Calculated properties

Y4MnOSe6 (space group P63mc) (at a temperature of 300 K) was studied in DFT (r2SCAN), where its 50% quantile of the κL-weighted phonon frequency distribution equals 43 1/cm and its 90% quantile of the κL-weighted phonon frequency distribution equals 161 1/cm.

Holes in Hg2ZnSe3 (space group Cc) was studied in r2SCAN + SOC (remark: The undoped crystal's own electrons and holes change the coefficient by 10 μV/K or more up to 10¹⁹ per cm³ at 300 K, up to 10²⁰ at 600 K and up to 10²⁰ at 900 K, and the second set's often at heavier doping and lower temperature too. Those values, of which some even have their sign reversed, hang on the gap, and on giving electrons and holes the same relaxation time. r2SCAN usually makes a gap too narrow. HSE06 gives these bands a gap of 0.47 eV), where its maximum S²σ/τ at 300 K for abs(S) ≥ 100 μV/K equals 6.0 ×10¹⁰ W/(m K² s) and its maximum S²σ/τ at 600 K for abs(S) ≥ 100 μV/K equals 26 ×10¹⁰ W/(m K² s).

Mobile electrons in hexahydroborite (Ca[B(OH)4]2·2H2O) was studied in HSE06 + SOC, where its Seebeck coefficient at 300 K and a carrier concentration of 1e+18 cm⁻³ equals -416 uV/K, its Seebeck coefficient at 300 K and a carrier concentration of 1e+19 cm⁻³ equals -224 uV/K and its Seebeck coefficient at 300 K and a carrier concentration of 1e+20 cm⁻³ equals -74 uV/K.

Mobile electrons in hexagonal praseodymium sesquioxide was studied in hybrid DFT (HSE06), where its highest power factor normalised by the relaxation time at 300 K equals 7.4 ×10¹⁰ W/(m K² s), its highest power factor normalised by the relaxation time at 600 K equals 28 ×10¹⁰ W/(m K² s) and its highest power factor normalised by the relaxation time at 900 K equals 51 ×10¹⁰ W/(m K² s).

Within HSE06 + SOC, holes in Hf3GeO8 (space group I-42m) is found to have a Seebeck coefficient at 900 K and a carrier concentration of 1e+18 cm⁻³ of 850 uV/K, a Seebeck coefficient at 900 K and a carrier concentration of 1e+19 cm⁻³ of 652 uV/K, a Seebeck coefficient at 900 K and a carrier concentration of 1e+20 cm⁻³ of 454 uV/K and a Seebeck coefficient at 900 K and a carrier concentration of 1e+21 cm⁻³ of 259 uV/K.

Within r2SCAN+rVV10, AuGaSe2 (space group P42/m) is found to have a formation energy of -0.38 eV per atom.

CrGeNbO6 (space group P42nm) (at a temperature of 600 K) was studied in r2SCAN+U, where its 50% quantile of the κL-weighted phonon frequency distribution equals 101 1/cm and its 90% quantile of the κL-weighted phonon frequency distribution equals 294 1/cm.

Ca3LaP3 (space group P213) (at 300 K) was studied in DFT (r2SCAN), where its 50% quantile of the κL-weighted phonon frequency distribution equals 53 1/cm and its 90% quantile of the κL-weighted phonon frequency distribution equals 187 1/cm.